(11-20) ordered Hf0.5Zr0.5N surface (P-6m2, #187), slab thickness = 4.7 Å / r2SCAN / work function: 3.77 eV
Sc2VN3, thin film exposing the (10-10) face, roughly 8 Å in thickness, a {211} face of the cubic parent, outermost scandium substituted with indium / PBE / work function: 4.69 eV
(111) Sr2CoH6 surface (Fm-3m, #225), slab thickness = 8.6 Å / LDA / work function: 1.07 eV
(100) RuNiGe2 surface (P21, #4), slab thickness = 9.5 Å / LDA / work function: 4.60 eV